Computed values

Calculations on Y_La[0] (site 2 of 3) in La₃YO₆ (space group Cm, #8) (30-atom cell) with DFT-LDA yield a mean radial displacement of the defect's first coordination shell (positive outward) of -0.087 angstrom and a greatest distance moved by any host atom of 0.130 angstrom.
Calculations on a β-cristobalite SiO₂(110) slab (space group I-42d, #122) (10.7 Å film) with PET-OMAD-S (machine-learned potential) yield a surface energy σ of 2.00 J m-2. Experimentally, SiO2 (phase not stated) has a mean surface energy of 0.287 J/m².
Calculations on a neutral Zn vacancy (site 2 of 2) in CdZn2Te3 (space group P3m1) (24-atom cell) with DFT (PBE) yield a mean radial displacement of the defect's first coordination shell (positive outward) of -0.126 angstrom and a greatest distance moved by any host atom of 0.322 angstrom.
With rev-vdW-DF2, we obtain for Sn₂BiSb₃Te₈ (space group Pm, #6) a calculated lowest direct bandgap of 0.147 eV.
Calculations on Sn2Si4C3Ge3 (space group Cm) with DFT (r2SCAN) yield a V/N of 17.1 Å^3/atom.
Calculations on Ga3PAsSb (space group P3m1) with DFT (PBE) yield a frequency of the lowest Γ-point optical mode (negative values denote imaginary frequencies) of 43.77 1/cm.
With DFT-LDA, we obtain for ZrTi₂TaSi₈ (space group Pmm2, #25) (remark: doubtful: it includes the strain energy of another functional's geometry) a heat of formation of -0.61 eV/atom.
With PBE+D3(BJ), we obtain for fcc Au (remark: doubtful: the k-mesh, or the interpolation on it, may be too coarse) a DOS near E_F (about ±0.4 eV) of 0.347 states/eV per atom.
Calculations on Si_Al (12-fold site) in Pt₃Zn₃Al₂ (space group Pm, #6) (1 in 8) with DFT (PBEsol) yield a DOS near E_F (about ±0.4 eV) of 0.286 states/eV per atom.
With SevenNet-l3i5+D3(BJ) (machine-learned potential), we obtain for Vac_Te[0] in LiSbTe₂ (space group P-3m1, #164) (36-atom cell, from the pure elements) a ΔE_f of 1.46 eV.
Calculations on a hcp Mn(0001) slab (space group P6₃/mmc, #194) (16.1 Å film) with DFT (r2SCAN) (remark: doubtful: it includes the strain energy of another functional's geometry) yield a surface energy σ of 2.74 J m-2.
With DFT (PBE), we obtain for N_C (site 5 of 6) in GeSi₅C₆ (space group P3m1, #156) (1 in 24) (remark: doubtful: it includes the strain energy of another functional's geometry) a ΔE_sub of -0.01 eV.